First-principles data

r2SCAN meta-GGA gives Ga1 Hf1 Ta1 [Ima2, No. 46] an occupation n_5d per Hf atom of 3.0, a barycentre of the filled part of the Hf 5d band referenced to the Fermi energy of -1.77 eV, an occupation n_5d per Ta atom of 3.9, a barycentre of the filled part of the Ta 5d band referenced to the Fermi energy of -1.67 eV, an occupation n_4s per Ga atom of 1.0 and a barycentre of the filled part of the Ga 4s band referenced to the Fermi energy of -7.09 eV.
r2SCAN meta-GGA gives Au1 Ir5 Zn6 [Immm, No. 71] an occupation n_5d per Ir atom of 8.5, a barycentre of the filled part of the Ir 5d band referenced to the Fermi energy of -2.27 eV, an occupation n_5d per Au atom of 9.7, a barycentre of the filled part of the Au 5d band referenced to the Fermi energy of -5.18 eV, an occupation n_3d per Zn atom of 10 and a barycentre of the filled part of the Zn 3d band referenced to the Fermi energy of -6.94 eV.
r2SCAN+rVV10 gives Se4 Tl3 U1 [P2/c, No. 13] an occupation n_4p per Se atom of 4.3 and a DOS-weighted average of E − E_VBM over occupied Se 4p states of -2.03 eV.
r2SCAN meta-GGA predicts that Co1 La6 Pt2 [P2_1/c, No. 14] has an occupation n_5d per La atom of 2.2, a barycentre of the filled part of the La 5d band referenced to the Fermi energy of -1.70 eV, an occupation n_4f per La atom of 0.2, a barycentre of the filled part of the La 4f band referenced to the Fermi energy of -1.80 eV, an occupation n_3d per Co atom of 7.9 and a barycentre of the filled part of the Co 3d band referenced to the Fermi energy of -1.86 eV.
r2SCAN+rVV10 gives C14H12N2O3S [P-1] an occupation n_2p per C atom of 2.8, a DOS-weighted average of E − E_VBM over occupied C 2p states of -5.41 eV, an occupation n_1s per H atom of 0.7, a DOS-weighted average of E − E_VBM over occupied H 1s states of -6.35 eV, an occupation n_2p per O atom of 4.7 and a DOS-weighted average of E − E_VBM over occupied O 2p states of -4.80 eV.
r2SCAN meta-GGA gives Ir1 Ni1 Si2 Sr1 [I-4m2, No. 119] an occupation n_3d per Ni atom of 8.9, a barycentre of the filled part of the Ni 3d band referenced to the Fermi energy of -2.53 eV, an occupation n_5d per Ir atom of 8.2, a barycentre of the filled part of the Ir 5d band referenced to the Fermi energy of -3.71 eV, an occupation n_3p per Si atom of 3.1 and a barycentre of the filled part of the Si 3p band referenced to the Fermi energy of -3.70 eV.
r2SCAN meta-GGA gives CaLa2Ga6 [P6/mmm] an occupation n_4p per Ga atom of 2.4 and a barycentre of the filled part of the Ga 4p band referenced to the Fermi energy of -2.32 eV.
r2SCAN meta-GGA gives RhAl6Si2 [P-62m] an occupation n_4d per Rh atom of 8.5, a barycentre of the filled part of the Rh 4d band referenced to the Fermi energy of -3.78 eV, an occupation n_3p per Al atom of 1.9, a barycentre of the filled part of the Al 3p band referenced to the Fermi energy of -4.86 eV, an occupation n_3p per Si atom of 3.1 and a barycentre of the filled part of the Si 3p band referenced to the Fermi energy of -3.90 eV.
r2SCAN+rVV10 predicts that As1 La4 Sb2 Se1 [P2/m, No. 10] has an occupation n_5d per La atom of 2.0, an occupation n_4f per La atom of 0.2, a barycentre of the filled part of the La 4f band referenced to the Fermi energy of -1.98 eV, an occupation n_5s per Sb atom of 1.5, a barycentre of the filled part of the Sb 5s band referenced to the Fermi energy of -9.01 eV and an occupation n_5p per Sb atom of 3.7.
r2SCAN meta-GGA predicts that Ba3 In1 O6 Rh1 [R-3c, No. 167] has an occupation n_4d per Rh atom of 7.3, a DOS-weighted average of E − E_VBM over occupied Rh 4d states of -2.16 eV, an occupation n_2p per O atom of 5.1 and a DOS-weighted average of E − E_VBM over occupied O 2p states of -2.90 eV.
r2SCAN meta-GGA predicts that Ag1 Ba1 Sr1 [C2/m, No. 12] has an occupation n_5p per Ba atom of 6.0, a barycentre of the filled part of the Ba 5p band referenced to the Fermi energy of -14.55 eV, an occupation n_4d per Ag atom of 9.9 and a barycentre of the filled part of the Ag 4d band referenced to the Fermi energy of -5.00 eV.
r2SCAN+rVV10 predicts that Ba2TiSe2S2 [I4/mmm] has an occupation n_5p per Ba atom of 6.0, a DOS-weighted average of E − E_VBM over occupied Ba 5p states of -12.24 eV, an occupation n_3d per Ti atom of 2.7, an occupation n_4p per Se atom of 5.2, a DOS-weighted average of E − E_VBM over occupied Se 4p states of -1.45 eV and an occupation n_3p per S atom of 4.9.
r2SCAN meta-GGA predicts that Al1 Fe1 Ga2 Ir2 Ti3 [Amm2, No. 38] has an occupation n_4s per Ga atom of 1.2, a barycentre of the filled part of the Ga 4s band referenced to the Fermi energy of -7.03 eV, an occupation n_4p per Ga atom of 2.5, a barycentre of the filled part of the Ga 4p band referenced to the Fermi energy of -3.26 eV, an occupation n_3p per Al atom of 2.4 and a barycentre of the filled part of the Al 3p band referenced to the Fermi energy of -3.24 eV.
r2SCAN meta-GGA predicts that Cs7Au5O2 [Immm] has an occupation n_5p per Cs atom of 5.9, a DOS-weighted average of E − E_VBM over occupied Cs 5p states of -9.12 eV, an occupation n_5d per Au atom of 9.8, a DOS-weighted average of E − E_VBM over occupied Au 5d states of -2.93 eV, an occupation n_2p per O atom of 5.3 and a DOS-weighted average of E − E_VBM over occupied O 2p states of -1.75 eV.
r2SCAN meta-GGA gives Ag2 La3 Rh2 Si4 [Immm, No. 71] an occupation n_4d per Ag atom of 9.7, a barycentre of the filled part of the Ag 4d band referenced to the Fermi energy of -5.69 eV, an occupation n_3p per Si atom of 2.9 and a barycentre of the filled part of the Si 3p band referenced to the Fermi energy of -2.99 eV.
r2SCAN+rVV10 gives Eu1 I6 Na3 [C2, No. 5] an occupation n_5d per Eu atom of 1.7, an occupation n_4f per Eu atom of 6.5, a DOS-weighted average of E − E_VBM over occupied Eu 4f states of -0.91 eV, an occupation n_5p per I atom of 5.5 and a DOS-weighted average of E − E_VBM over occupied I 5p states of -1.12 eV.
r2SCAN+rVV10 predicts that Mn1 S6 Tl2 Zr2 [C2/m, No. 12] has an occupation n_6s per Tl atom of 1.9, a DOS-weighted average of E − E_VBM over occupied Tl 6s states of -4.56 eV, an occupation n_6p per Tl atom of 0.9, an occupation n_3d per Mn atom of 5.3, a DOS-weighted average of E − E_VBM over occupied Mn 3d states of -2.66 eV and an occupation n_4d per Zr atom of 2.6.
r2SCAN meta-GGA gives La5 Rh1 Si2 [Pnma, No. 62] an occupation n_5d per La atom of 2.1, a barycentre of the filled part of the La 5d band referenced to the Fermi energy of -1.74 eV, an occupation n_4f per La atom of 0.2, a barycentre of the filled part of the La 4f band referenced to the Fermi energy of -1.53 eV, an occupation n_4d per Rh atom of 8.2 and a barycentre of the filled part of the Rh 4d band referenced to the Fermi energy of -2.88 eV.
r2SCAN meta-GGA predicts that In9 Rh4 Zr11 [Cmmm, No. 65] has an occupation n_5p per In atom of 2.3 and a barycentre of the filled part of the In 5p band referenced to the Fermi energy of -2.82 eV.
r2SCAN meta-GGA predicts that Cu3 Eu1 Pd2 [P6/mmm, No. 191] has an occupation n_5d per Eu atom of 1.7, a barycentre of the filled part of the Eu 5d band referenced to the Fermi energy of -3.13 eV, an occupation n_4f per Eu atom of 6.8, a barycentre of the filled part of the Eu 4f band referenced to the Fermi energy of -0.29 eV, an occupation n_4d per Pd atom of 9.4 and a barycentre of the filled part of the Pd 4d band referenced to the Fermi energy of -2.93 eV.
r2SCAN meta-GGA gives C4 Ga1 Nb6 [Cmcm, No. 63] an occupation n_2p per C atom of 3.2 and a barycentre of the filled part of the C 2p band referenced to the Fermi energy of -4.60 eV.
r2SCAN meta-GGA gives Ga2 Ir1 Rh1 Y1 [I-4m2, No. 119] an occupation n_4s per Ga atom of 1.1, a barycentre of the filled part of the Ga 4s band referenced to the Fermi energy of -7.24 eV, an occupation n_4p per Ga atom of 2.3 and a barycentre of the filled part of the Ga 4p band referenced to the Fermi energy of -3.18 eV.
r2SCAN+rVV10 predicts that Ba2ZnBi2 [Ibam] has an occupation n_5p per Ba atom of 6.0, a DOS-weighted average of E − E_VBM over occupied Ba 5p states of -13.89 eV, an occupation n_3d per Zn atom of 10, a DOS-weighted average of E − E_VBM over occupied Zn 3d states of -7.42 eV, an occupation n_6s per Bi atom of 1.8 and a DOS-weighted average of E − E_VBM over occupied Bi 6s states of -10.36 eV.
r2SCAN+rVV10 gives Cd3 Mg1 Rb1 Sb3 [Pmm2, No. 25] an occupation n_4p per Rb atom of 6.0, a DOS-weighted average of E − E_VBM over occupied Rb 4p states of -12.05 eV, an occupation n_4d per Cd atom of 10, a DOS-weighted average of E − E_VBM over occupied Cd 4d states of -9.16 eV, an occupation n_5s per Sb atom of 1.8 and a DOS-weighted average of E − E_VBM over occupied Sb 5s states of -9.11 eV.